DFT results

Crystal; Case; Method; Remark; Result
a-InGaZnO (In:Ga:Zn = 1:2:1); Ga atom (bonded to 5 O at 1.86 to 1.98 Å), defect-free, melt-quenched sample 8; r2SCAN; "such values missed their lab check; a learned potential made the glass"; "quadrupole interaction constant C_Q of the ⁷¹Ga nucleus 11.7 MHz; quadrupolar asymmetry parameter ηQ 0.40"
a-Ga-Zn-O (cation ratio Ga:Zn = 2:1); "Ga atom (bonded to 4 O; 2.91 Å from the defect) at interstitial H (charge -1; as H on metal; nearest metals Ga at 1.6 Å, Zn at 1.8 Å, Ga at 2.9 Å, Ga at 3.2 Å and Zn at 3.2 Å)"; LAK on r2SCAN geometries; "such values missed their lab check; a learned potential made the glass; usually not the lowest form at this charge"; quadrupole interaction constant C_Q of the ⁷¹Ga nucleus -15.0 MHz